Simulation summary

According to DFT-HSE06, Ca on Ga's site in wurtzite GaN (space group P63mc) (charge 0, spin 1/2, about Cs symmetry, nucleus: Ga with 4 N at 1.93 to 1.95 Å, 3.38 Å from the atom with the most spin) (remark: the isotropic part lacks core polarization) has a gallium-69 contact hyperfine constant of -11.3 MHz and a Ga-69 dipolar hyperfine constant A_dip (A∥ = A_iso + 2A_dip) of 0.53 MHz.

According to DFT-HSE06, a pair made of an In dopant on a Ga site and a Ga vacancy in beta-Ga2O3 (space group C2/m, No. 12) (charge -2, spin 1/2, on the Ga site with 4 O at a mean 1.84 Å and the Ga site with 6 O at a mean 2.00 Å, about Cs symmetry, nucleus: Ga with 6 O at 1.91 to 2.11 Å, 1.97 Å from the atom with the most spin, mean of 2 alike) (remark: the isotropic part lacks core polarization) has a gallium-69 contact hyperfine constant of -85.1 MHz and a Ga-69 dipolar hyperfine constant A_dip (A∥ = A_iso + 2A_dip) of -0.67 MHz.